Computed values

clean Cu(111) compared with amorphous Ta₂O₅ with an OH density of 4.7 nm⁻², initial uptake of tetraisopropoxohafnium with no inhibitor, precursor at 10 Pa | transition-state theory on optB88-vdW//r2SCAN+rVV10 (no better than guessing on published processes) (remark: r2SCAN+rVV10 missed its lab check on sticking probabilities; first steps on ideal surfaces, not a film's selectivity; one patch of a glass that a learned potential made; the limits are for a further step that takes 1 s or no time; the slab has a lower form; this approach missed its lab check on selectivity; uptake on Cu(111) may be too high; uptake on Ta2O5 may be too high) | log10 uptake-rate ratio, Cu(111) over Ta₂O₅, at 250 °C (lower bound): -1.0 | log10 uptake-rate ratio, Cu(111) over Ta₂O₅, at 350 °C (lower bound): -2.1 | upper limit of log10(R_Cu(111)/R_Ta₂O₅) for uptake at 250 °C: 0.0 | upper limit of log10(R_Cu(111)/R_Ta₂O₅) for uptake at 350 °C: -0.1